Computed values

- glassy SiO2, one HCl molecule, lowest-energy solute site in one amorphous cell, centred 3.31 Å from the nearest atom of the solute-free host, minimum solute–host separation r(H–O) = 2.06 Å: PBE0-D3(BJ) on r2SCAN+rVV10 geometries (remark: not checked against measurements; a learned potential made the glass) E(host + dissolved gas) − E(host) − E(free gas) -0.46 eV
- free-standing (011) slab of polar orthorhombic (Pca21) ZrO2 with 8 cation layers, after in-plane cell relaxation, using pre-relaxation areas, no surface passivation, c as polar axis, P+ and P− faces as cut: one-shot HSE06 on r2SCAN+rVV10 orbitals and geometries (remark: not checked against measurements; the film left that phase as it relaxed, and what it became depends on the search) surface excess energy per unit area relative to the parent crystal, averaged over both sides 0.861 J/m2, E_rel (reference: bulk monoclinic P21/c) 316.4 meV per cation
- HCOOH adsorbed on the Mo(110) surface: rev-vdW-DF2 (remark: this method missed its lab check) adsorption energy ΔE_ads (exothermic negative) -1.69 eV, ΔE_form with H2O, CH4 and H2 gases as the energy reference 0.28 eV
- gaseous CrO2(OH), name: hydroxodioxochromium: binary-encounter-Bethe (BEB) theory on Hartree-Fock orbitals with an ωB97M-V threshold (remark: not checked against measurements; its ionization threshold is unsure; Hartree-Fock's electronic state may differ from DFT's) total electron ionization cross section at 100 eV 6.82 Å², total electron ionization cross section at 200 eV 6.18 Å², total electron ionization cross section at 500 eV 4.06 Å², total electron ionization cross section at 1000 eV 2.58 Å²
- alpha-GeSe in Pnma, Y on Ge's site: HSE06 + a hydrogenic model with r2SCAN's band mass (remark: this method missed its lab check) (+/0) level relative to the valence band maximum 1.35 eV, (+/0) level's depth below the conduction band minimum 0.01 eV
- CoCl2 (10-14) surface, reaction Co* + 2 Cl* + en(g) → Co vacancy + CoCl2(en)(g) (en = ethylenediamine) at a top Co atom (originally bonded to 5 Cl), 1.49 nm^2 surface supercell: ωB97M-V//r2SCAN+rVV10 (remark: not checked against measurements) total reaction energy per atom removed 0.98 eV
- O_i defect in amorphous In-Ga-Zn oxide, cation ratio In:Ga:Zn = 3:1:1, site hosting a peroxo group at net defect charge 0, with Zn–O (1.97 Å) and Ga–O (2.04 Å) bonds to one atom and two In–O bonds (2.09, 2.19 Å) to the other: HSE (remark: a learned potential made the glass; not checked against measurements, and a related check on crystals missed; a single hole may be bound too weakly; one site in one model) defect correlation energy U_eff -1.52 eV
- bare amorphous InGaZnO4, F atom (bonded to 2 Zn of the surface) of reacted F2 (split into F (on Ga and Zn) and F (on Zn)), coverage 0.86 per nm²: r2SCAN+rVV10 (remark: one small patch, and a learned potential made the glass; other products may be lower) smallest r(F–Zn) to a substrate atom 1.93 Å, d_max(F–Zn) to the surface 2.10 Å, vertical distance above the highest heavy atom of the adsorbate-free surface -2.0 Å
- non-crystalline TiO2 with 4.1 surface OH groups per square nanometer, reaction O-H* + MoO2Cl2 → O-MoO2Cl* + HCl at a full inhibitor layer of bis(dimethylamino)dimethylsilane (bound by SiMe2(NMe2)2 + H* → SiC4H12N* + C2H7N; 2.0 per nm²), less one molecule per cell,, 1.46 nm² periodic slab, gas held at 10 Pa: transition-state theory on rev-vdW-DF2//r2SCAN+rVV10 (remark: not checked against measurements; one patch of a glass that a learned potential made; with estimated vibrations) log10 of the net rate per site in s⁻¹ at 250 °C, ignoring competing reactions 0.5, log10 of the net rate per site in s⁻¹ at 400 °C, ignoring competing reactions 0.3, log10 of the net rate per site in s⁻¹ at 550 °C, ignoring competing reactions 0.2
- Ir in Fm-3m, Mg on Ir's site at the intrinsic stacking fault on (111): RPBE on r2SCAN geometries (remark: not checked against measurements) segregation energy at the site closest to the fault plane (negative = bound) -0.327 eV
- Cu(111) (clean surface), reaction HfCp(NMe2)3 → C11H22HfN3* + H* (by C-H scission; HfCp(NMe2)3 = (cyclopentadienyl)tris(dimethylamido)hafnium) at a full inhibitor layer of diethyl sulfide (bound by Et2S → C4H9S* + ½ H2; 2.7 per nm²), less one molecule per cell,, simulation cell cross-section 1.48 nm²: r2SCAN+rVV10 (remark: not checked against measurements) reaction energy to the adsorbed products, relative to the separated reactants -0.39 eV
- Ag in Fm-3m, Pt on Ag's site: r2SCAN + defect scattering theory (remark: spin-orbit coupling would change it) dilute-limit defect resistivity per at.% 1.05 μΩ cm per at.%
- otherwise H-covered Si0.75Ge0.25(001)-2×1, reaction Si2H6(g) → SiH3* + SiH3* (dissociative adsorption) at the two atoms of one dimer (bare Si and bare Si), 2.41 nm² cell: r2SCAN+rVV10 (remark: this method missed its lab check on barriers; one random arrangement of the alloy) E_a from the adsorbed state 0.42 eV, apparent activation energy (TS relative to the separated reactants) -0.02 eV, reverse activation energy 2.66 eV, energetic span of the reaction path (largest rise from any state to a later one) 0.42 eV
- near-interfacial V_O in an amorphous Al2O3/InGaZn4O7 bilayer, both layers amorphous, layer: amorphous InGaZn4O7, distance from interface 1: 1.0 Å, bonded atoms: 1 Al + 2 Ga + 1 Zn: HSE (remark: one site in one model; a metastable level; the glass itself may hold the carrier; not converged with the cell's size; this method missed its lab check) thermodynamic transition level ε(+1/0) relative to the valence band maximum of amorphous InGaZn4O7 1.88 eV, conduction band minimum of amorphous InGaZn4O7 minus the (+1/0) charge transition level 0.60 eV, thermodynamic transition level ε(+1/0) relative to the valence band maximum of amorphous Al2O3 1.70 eV, conduction band minimum of amorphous Al2O3 minus the (+1/0) charge transition level 3.74 eV
- CH3NHCH2CH2N(CH3)CH3 adsorbed on Si-terminated CoSi2(111): detailed balance with unit sticking on optB88-vdW//rev-vdW-DF2 (remark: the same calculation in rev-vdW-DF2 missed its lab check on binding energies) log10 of the rate constant for desorption in s⁻¹ at 200 °C 2.0, log10 of the rate constant for desorption in s⁻¹ at 300 °C 5.0, log10 of the rate constant for desorption in s⁻¹ at 400 °C 7.1
- gas-phase reaction Ru(CO)4(OH2) → Ru(CO)4 + H2O: ωB97M-V//PBE0-D3(BJ) (remark: this method missed its lab check) bond dissociation enthalpy, ΔH_298 33.1 kJ mol⁻¹, G(products) − G(reactants) at 298 K and 1 bar -6 kJ mol⁻¹, G(products) − G(reactants) at 500 K and 1 bar -34 kJ mol⁻¹, G(products) − G(reactants) at 700 K and 1 bar -60 kJ mol⁻¹
- amorphous Ga-Zn mixed oxide with a molar Ga-to-Zn ratio of 5:1, Ga atom (bonded to 4 O; 2.31 Å from the defect) at an O vacancy (charge +2; the missing O was bonded to 3 Ga; nearest metals Ga at 2.3 Å, Ga at 2.3 Å, Ga at 2.6 Å, Ga at 2.8 Å and Ga at 3.5 Å): LAK on r2SCAN geometries (remark: such values missed their lab check; a learned potential made the glass) quadrupole interaction constant C_Q of the ⁷¹Ga nucleus -30.6 MHz
- bare aluminum (111) substrate, band of the Al-Cl stretch of Cl bonded to Al and Mo (mixed with the motion of the slab's own bonds; 3 modes per cell) at the reacting site after the step MoOCl4 → MoOCl3* + Cl*, supercell cross-section 1.1 nm²: r2SCAN+rVV10 (remark: the product may have lower forms) mean length of the bonds involved in the stretch 2.313 Å, Cartesian spring constant between the bonded atoms along the internuclear axis 4.7 eV/Å², contrib. of named motion to band 47 %
- Zr2Al3 in Fdd2, r2SCAN-relaxed structure, c < a < b: r2SCAN + spin-orbit coupling + Boltzmann transport with a constant relaxation time (remark: the same calculation in r2SCAN missed its lab check on Hall coefficients for a constant mean free path; so anisotropic that a polycrystal's value can lie far from the mean) low-field Hall coefficient R_0 for H ∥ a at T = 295 K 3.74 ×10⁻¹⁰ m³/C, low-field ordinary Hall constant at 295 K for a field applied along the b direction (positive if hole-like) 3.06 ×10⁻¹⁰ m³/C, ordinary part of the weak-field Hall coefficient at 295 K for H//c (R_H < 0 if electron-like) 5.04 ×10⁻¹⁰ m³/C, direction-averaged ordinary low-field Hall coefficient R_H at 295 K (negative for electrons) 3.95 ×10⁻¹⁰ m³/C
- the aqueous cleavage of the Si-Ge bond of SiH2(GeH3)-GeH3 (a cluster model of SiGe) by HCl, 3 further explicit waters, etchant at 1 mol/L, its parts already together, direct path with no adduct: ωB97M-V/SMD//B3LYP-D4 (remark: this method missed its lab check; the change with temperature is unreliable; rough, as its top isn't a saddle; ωB97M-V's barriers for Ge and SiGe are far above those from measured etch rates) largest free energy barrier at 80 °C measured from the reactants or any preceding minimum 118.1 kJ mol⁻¹, log10 of the per-bond transition state theory rate in s⁻¹ at 80 °C with 1 M preformed etchant complex -4.6
- pair of neutral Be and Ca atoms in vacuum, lowest electronic state found, head-on collision, vs. center-of-mass energy: scalar-relativistic r2SCAN (remark: not checked against measurements) internuclear separation at closest approach for E = 1000 eV 0.2794 Å, internuclear separation at closest approach for E = 3000 eV 0.1558 Å
- (001)-oriented SrIrO3/P4mm-BaTiO3/SrIrO3 heterostructure with IrO2-terminated electrodes under short-circuit boundary conditions, 17-cation-layer film, BaO termination, SrIrO3 (cubic perovskite) strained to the film lattice, abrupt monodomain model: LDA on r2SCAN+rVV10 geometries (remark: the same calculation in HSE06 missed its lab check; a band edge is near the Fermi level in r2SCAN+rVV10, so carriers may spill into the film) electron Schottky barrier height with polarization pointing away from the interface 0.63 eV, Schottky barrier for electrons Φ_Bn (P toward the contact) -0.06 eV, hole SBH at the interface on the tail side of the polarization vector 1.12 eV, hole barrier height for polarization directed toward the interface 1.82 eV
- bare (001) face of TiSi2 in the C54 structure (Strukturbericht notation), reaction Hf(NMe2)4 → Hf(NMe2)3* + NMe2* (Hf(NMe2)4 = tetrakis(dimethylamido)hafnium) at a full inhibitor layer of aniline (bound by aniline → C6H6N* + H*; 4.5 per nm²), less one molecule per cell,, simulation cell cross-section 1.57 nm²: r2SCAN+rVV10 (remark: not checked against measurements; other bonds change too; the slab has a lower form) apparent barrier (transition state vs. separated reactants) 0.69 eV, activation barrier relative to the adsorbed state 1.59 eV, change in transition-state energy due to the inhibitor (inhibited − uninhibited, most favorable site on each) 3.51 eV, reaction energy to the adsorbed products, relative to the separated reactants -0.17 eV
- Si_Sc substitutional defect at the coincidence-site interface of Al3Sc(111) and TiN(111), the latter N-terminated, area per solute 0.87 nm², supercell with 1:4 surface cells, rotation angle 0°, in-plane strains in TiN of -3.4% and -3.4%: RPBE (remark: not checked against measurements; an idealized interface, with no sites tried inside the TiN) energy change on moving the solute from a substitutional site in bulk Al3Sc to the most stable segregation site -0.67 eV